{"formula": "La2CCl", "sg": "R-3m", "case": "(0001) surface", "xc": "RPBE", "adsorption energy of H by RPBE [eV]": -0.61, "adsorption energy of N by RPBE [eV]": -1.14, "adsorption energy of H less that of N by RPBE [eV]": 0.527}
{"formula": "Ni2As", "sg": "P-62m", "case": "(0001) surface, slab: large", "xc": "RPBE", "adsorption energy of H by RPBE [eV]": -0.45, "adsorption energy of S by RPBE [eV]": -1.672, "adsorption energy of H less that of S by RPBE [eV]": 1.23}
{"formula": "CsTl4Bi2", "sg": "P42/mnm", "case": "(100) surface", "xc": "RPBE", "remark": "relaxed again to an a axis 6% longer than its try's", "adsorption energy of H by RPBE [eV]": 0.25}
{"formula": "heideite (FeTi₂S₄)", "case": "(001) face", "xc": "RPBE", "adsorption energy of H by RPBE [eV]": 0.68}
{"formula": "Ru1 Ta6 W3", "sg": "P2₁/m", "xc": "RPBE", "adsorption energy of H by RPBE [eV]": -0.85, "adsorption energy of OH by RPBE [eV]": -1.50, "adsorption energy of H less that of OH by RPBE [eV]": 0.64}
{"formula": "In3 Pu1(111) surface", "sg": "Pm-3m", "xc": "RPBE", "adsorption energy of H by RPBE [eV]": 0.06}
{"formula": "B1 NbC(100) surface", "xc": "RPBE", "adsorption energy of H by RPBE [eV]": 0.41}
{"formula": "Fe1 Ge2(101) surface", "sg": "I4/mcm", "case": "slab: large", "xc": "RPBE", "adsorption energy of H by RPBE [eV]": 0.082}
{"formula": "Ba4 Ir2 O9(01-12) surface", "sg": "P-3m1", "xc": "RPBE", "adsorption energy of H by RPBE [eV]": -0.90, "adsorption energy of CH3 by RPBE [eV]": 0.25, "adsorption energy of H less that of CH3 by RPBE [eV]": -1.14}
{"formula": "Mn3 S6 W1(11-23) surface", "sg": "R3", "xc": "RPBE", "adsorption energy of H by RPBE [eV]": -0.37}
{"formula": "Ti3AsN", "sg": "Cmcm", "case": "(010) surface, slab: large", "xc": "RPBE", "adsorption energy of H by RPBE [eV]": -0.848}
{"formula": "Mo2 Nb5 Ta5", "sg": "C2/m", "xc": "RPBE", "adsorption energy of H by RPBE [eV]": -0.869}
{"formula": "Cr1 Pt12 Ti3(114) surface", "sg": "P4/mmm", "xc": "RPBE", "adsorption energy of H by RPBE [eV]": -0.44, "adsorption energy of S by RPBE [eV]": -1.624, "adsorption energy of H less that of S by RPBE [eV]": 1.19}
{"formula": "layered perovskite Sr₂RuO₄(001) surface", "sg": "I4/mmm", "case": "slab: large", "xc": "RPBE", "adsorption energy of H by RPBE [eV]": -0.308}
{"formula": "Ta5Nb5W2", "sg": "C2/m", "xc": "RPBE", "adsorption energy of H by RPBE [eV]": -0.865}
{"formula": "B4 Ni1 Pr1(111) surface", "sg": "I4/mmm", "xc": "RPBE", "adsorption energy of H by RPBE [eV]": -0.66}
{"formula": "β′-AgZn", "sg": "Pm-3m", "case": "(110) surface", "xc": "RPBE", "remark": "relaxed again to a volume 9% larger than its try's", "adsorption energy of H by RPBE [eV]": 0.35, "adsorption energy of OH by RPBE [eV]": 0.28, "adsorption energy of H less that of OH by RPBE [eV]": 0.07}
{"formula": "ScO", "sg": "Fm-3m", "case": "(100) surface", "xc": "RPBE", "adsorption energy of H by RPBE [eV]": -0.41}
{"formula": "Cu2 S1 Si1 Te3 Zn1(010) surface", "sg": "Cm", "xc": "RPBE", "adsorption energy of H by RPBE [eV]": 0.52}
{"formula": "Te3 Ti1 Zr1(10-1) surface", "sg": "P2₁/m", "xc": "RPBE", "adsorption energy of H by RPBE [eV]": 0.42}
{"formula": "In4 La3 Pt4", "sg": "Immm", "xc": "RPBE", "adsorption energy of H by RPBE [eV]": -0.20}
{"formula": "As2 Zn1(100) surface", "sg": "P2₁/c", "xc": "RPBE", "remark": "relaxed again to a volume 9% larger than its try's", "adsorption energy of H by RPBE [eV]": 1.04}
{"formula": "L10 CoPt(101) surface", "xc": "RPBE", "adsorption energy of H by RPBE [eV]": -0.27, "adsorption energy of S by RPBE [eV]": -1.366, "adsorption energy of H less that of S by RPBE [eV]": 1.09}
{"formula": "LaPdSi3", "sg": "I4mm", "case": "(001) surface", "xc": "RPBE", "adsorption energy of H by RPBE [eV]": -0.30}